Calculated properties

r²SCAN on HSE06 geometries gives the Cr_Ti defect in rutile (TiO2) (charge -1, spin 3/2, about D2h symmetry, nucleus: Ti with 6 O at 1.93 to 2.02 Å, 3.54 Å from the atom with the most spin, mean of 4 alike) (remark: hardly checked against measurements for such a metal; in a test radical the isotropic part was over 25% off the all-electron value) an isotropic HFCC of titanium-47 of -0.61 MHz and a dipolar hyperfine constant T for ⁴⁷Ti (A∥ = a_iso + 2T) of -0.16 MHz.